{"compound": "Ag₃Cu₃In₂", "space_group": "Pmm2", "method": "PBE+D3", "remark": "doubtful: it includes the strain energy of another functional's geometry", "formation energy per atom [eV per atom]": -0.06}
{"compound": "MgSn₃O₄", "space_group": "Pmm2", "method": "DFT-LDA", "formation energy per atom [eV per atom]": -1.77}
{"compound": "YTaC₂", "space_group": "R3̄m", "method": "DFT-LDA", "formation energy per atom [eV per atom]": -0.58}
{"compound": "TlGaGe₂Te₂", "space_group": "R3m", "method": "DFT-LDA", "formation energy per atom [eV per atom]": -0.09}
{"compound": "Hf2Ti2AuZn", "space_group": "Cm", "method": "PET-OMat-S (machine-learned potential)", "formation energy per atom [eV per atom]": -0.29}
{"compound": "Y₄In₄AlGaN₁₀", "space_group": "P2/m", "method": "vdW-DF-cx", "remark": "doubtful: it includes the strain energy of another functional's geometry", "formation energy per atom [eV per atom]": -1.00}
{"compound": "Ba₂HfO₄", "space_group": "I4/mmm", "method": "SevenNet-l3i5 (machine-learned potential)", "formation energy per atom [eV per atom]": -3.16}
{"compound": "CoFe", "space_group": "Pm3̄m", "method": "PBE+D2", "remark": "doubtful: it includes the strain energy of another functional's geometry", "formation energy per atom [eV per atom]": -0.04}
{"compound": "TlGaTe2", "space_group": "I4/mcm", "method": "BLYP", "formation energy per atom [eV per atom]": -0.44}
{"compound": "CdZnO2", "space_group": "Pmc21", "method": "GGA-PBE", "formation energy per atom [eV per atom]": -1.21}
{"compound": "ZrSiO₄ (zirconium orthosilicate)", "space_group": "C2", "method": "r2SCAN meta-GGA", "remark": "doubtful: it includes the strain energy of another functional's geometry", "formation energy per atom [eV per atom]": -3.24, "observed": "ZrSiO4 (zircon, I41/amd): formation enthalpy = -2033.4 kJ/mol (298 K)"}
{"compound": "SiSeS", "space_group": "Ima2", "method": "PBE+D3(BJ)", "formation energy per atom [eV per atom]": -0.55}
{"compound": "HfMo", "space_group": "Cmmm", "method": "rev-vdW-DF2", "remark": "doubtful: it includes the strain energy of another functional's geometry", "formation energy per atom [eV per atom]": 0.06}
{"compound": "LiZn₂Mn₃O₈", "space_group": "R3m", "method": "GGA-PBE", "remark": "doubtful: it includes the strain energy of another functional's geometry", "formation energy per atom [eV per atom]": -1.76}
{"compound": "2H-WSSe", "space_group": "P63mc", "system": "sheet, 1 layer", "method": "vdW-DF-cx", "formation energy per atom [eV per atom]": -0.68}
{"compound": "BaSrPbHfO6", "space_group": "F-43m", "method": "GGA-PBEsol", "formation energy per atom [eV per atom]": -2.63}
{"compound": "K₂AgTaS₄", "space_group": "Fddd", "method": "LAK", "remark": "doubtful: it includes the strain energy of another functional's geometry", "formation energy per atom [eV per atom]": -1.27}
{"compound": "tetragonal strontium hafnate", "space_group": "I4/mcm", "method": "GGA-PBEsol", "formation energy per atom [eV per atom]": -3.51, "observed": "SrHfO3 (monoclinic): formation enthalpy = -1783.6 kJ/mol (298 K)"}
{"compound": "Pt3CuAl4", "space_group": "R3", "method": "GGA-PBEsol", "formation energy per atom [eV per atom]": -0.86}
{"compound": "In₂AlAs₃", "space_group": "I4̄m2", "method": "SevenNet-l3i5 (machine-learned potential)", "formation energy per atom [eV per atom]": -0.31}
{"compound": "Ta₈BC₃", "space_group": "P422", "method": "MACE-MPA-0 (machine-learned potential)", "formation energy per atom [eV per atom]": -0.21}
{"compound": "SnSi5Ge6", "space_group": "Pm", "method": "GGA-PBE", "remark": "doubtful: it includes the strain energy of another functional's geometry", "formation energy per atom [eV per atom]": 0.07}
{"compound": "CdZnSSe", "space_group": "Pmc2₁", "method": "GGA-PBEsol", "formation energy per atom [eV per atom]": -0.64}
{"compound": "Ti₃NbN₄", "space_group": "P4/mmm", "method": "GGA-PBE", "formation energy per atom [eV per atom]": -1.55}
{"compound": "KCrSbAsS₇", "space_group": "P1", "method": "GGA-PBEsol", "formation energy per atom [eV per atom]": -0.37}
{"compound": "ZnSe (zinc(II) selenide)", "method": "PET-OMat-S (machine-learned potential)", "formation energy per atom [eV per atom]": -0.71, "observed": "formation enthalpy = -163 kJ/mol (298 K)"}
{"compound": "Pt₄Si₃Ge", "space_group": "Pm", "method": "GGA-PBEsol", "formation energy per atom [eV per atom]": -0.67}
{"compound": "InB₂N₃", "space_group": "P6₃/mcm", "method": "rev-vdW-DF2", "formation energy per atom [eV per atom]": -0.57}
{"compound": "LaYO₃ (lanthanum yttrium oxide)", "space_group": "R32", "method": "r2SCAN meta-GGA", "formation energy per atom [eV per atom]": -3.72}
{"compound": "MnP-type zirconium monotelluride", "space_group": "Pnma", "method": "MACE-MPA-0 (machine-learned potential)", "formation energy per atom [eV per atom]": -0.90}
{"compound": "LaZrBr₂", "space_group": "R3m", "method": "MACE-MPA-0 (machine-learned potential)", "remark": "doubtful: it includes the strain energy of another functional's geometry", "formation energy per atom [eV per atom]": -1.08}
{"compound": "CdCl₂ (cadmium(II) chloride)", "space_group": "R3̄m", "system": "free-standing 2D crystal, 1L", "method": "WC", "remark": "doubtful: it includes the strain energy of another functional's geometry", "formation energy per atom [eV per atom]": -1.13}